DFT results

1. amorphous HfO2 between TaN(001) electrodes with 4.8 more O per nm², Ta atom (bonded to 5 N at 2.22 to 2.29 Å; 4.5 Å into the electrode from the electrode's outer plane) in a stack: PBEsol ΔSCF on r2SCAN geometries (remark: atoms' shifts narrowly missed their lab check; one small model of the interface; the stack has a lower, rebuilt form) Fermi-referenced Ta 4f binding energy of the solid minus the vacuum-referenced value for TaF5 gas -11.65 eV, Ta 4f binding energy shift relative to the average peak position in the electrode interior -0.26 eV, tantalum 4f binding energy shift excluding final-state screening, measured from the average line inside the electrode -0.33 eV, screening part of the Ta 4f XPS chemical shift, measured from the mean peak position inside the electrode 0.07 eV